Calculated properties

| compound | space group | case | theory | remark | result |
|---|---|---|---|---|---|
| rhombohedral Rh₂Te₃ | No. 167 | - | r²SCAN | - | enthalpy of formation -0.43 eV per atom |
| orthorhombic LaMo₂N₉W₄ | No. 38 | temperature: 1600 | PET-MAD, by classical dynamics at 300 K | - | linear thermal expansivity at 300 K by molecular dynamics using a universal machine-learned force field 5.9 10⁻⁶/K |
| monoclinic GaGeO₆ScSr | No. 14 | - | r²SCAN | - | bulk modulus B0 116 GPa |
| triclinic HNa₂P₃ | No. 2 | - | r²SCAN | - | computed band-gap energy 1.13 eV |
| BiNi5S4 | P4/mmm | - | r²SCAN+rVV10 | - | maximum on-site magnetic moment 0.44 μB; net magnetization 0.00 T; magnitude of the spin polarisation P at the Fermi energy 0.00 %; magnetic energy difference ΔE = E_other − EFM (lowest-energy other order) -23 meV per magnetic atom |
| tetragonal As₃CsMg₄ | No. 123 | - | r²SCAN | - | average volume per atom 27.1 Å^3/atom |
| rhombohedral Re₅Sc₃W | No. 166 | - | PBEsol | - | bulk modulus B0 234 GPa |
| triclinic Al₃La₅O₁₈Ti₃ | No. 2 | - | r²SCAN | - | enthalpy of formation -3.58 eV per atom |
| MgInAlTe4 | I-4 | (101) surface | r²SCAN+rVV10 | may be polar | surface energy σ 0.52 J/m² |
| monoclinic F₂Mg₃O₁₀Si₄ | No. 9 | (0 1 0) facet | r²SCAN+rVV10 | - | surface energy σ 1.96 J/m² |
| CuGa3Se5 | P1 | neutral Cu vacancy | r²SCAN+rVV10 | - | total magnetic moment change ΔM upon vacancy formation 0.00 μB |
| orthorhombic Cd₃Cs₂S₄ | No. 72 | Va_Cd⁰ center, Cd-rich | r²SCAN | - | defect formation energy 3.12 eV |
| monoclinic Ca₂GeS₄Sr | No. 8 | start: r²SCAN | G0W0 from r²SCAN | - | lowest direct QP gap from one-shot GW starting from r2SCAN 2.32 eV; lowest direct bandgap relative to the fundamental bandgap (one-shot GW from r2SCAN) 0.00 eV |
| tetragonal Ag₂In₂Te₄Ti | No. 132 | - | r²SCAN+rVV10 | - | D_calc 5.92 g/cm³; cohesive energy per atom 3.28 eV per atom |
| trigonal BiSbSiSrTh₂ | No. 156 | - | r²SCAN+rVV10 | - | elastic shear modulus 34 GPa; Young's modulus E 87 GPa |
| monoclinic O₃SiYb | No. 15 | - | HSE06 | - | computed band-gap energy 1.63 eV |